Simulation summary

bare (111)-oriented iridium surface, surface Ir atom (bonded to 9 Ir, and to C of the adsorbate; 0.1 Å above the adsorbate-free surface's top heavy atom) beside intact adsorbed HCHO, adsorbed at an areal density of 0.98/nm²; r²SCAN+rVV10 (remark: at best metastable, as a reacted form is lower); lower end of the Ir–Ir bond-length range 2.68 Å; longest Ir–Ir bond 2.78 Å; bond length between surface Ir and adsorbate C 2.08 Å